First-principles data

adsorbed manganese cluster of 3 atoms on clean GaAs(110), lowest heaped or upright form by r²SCAN+rVV10 (remark: an atom lies within the surface) -> shortest Mn-Mn internuclear distance in the cluster 2.80 Å, min. distance to a surface arsenic atom 2.46 Å, net atomic charge summed over the cluster, Bader method 2.33 e, net Hirshfeld spin moment of the cluster 4.0 Bohr magnetons, binding energy of the cluster to the surface, relative to the free cluster in the same frozen geometry (positive if bound) 6.01 eV